Computed values

gaseous Co(CO)2(NO)(py)⁺, doublet, cation of: dicarbonyl(nitrosyl)(pyridine)cobalt by ωB97X-D3(BJ) -> shortest Co-C distance (center to ligand) 1.941 Å, longest Co-C distance (center to ligand) 1.967 Å, shortest Co-N distance (center to ligand) 1.799 Å, longest Co-N distance (center to ligand) 2.036 Å, C-Co-C angle 99 degrees, smallest C-Co-N angle 102 degrees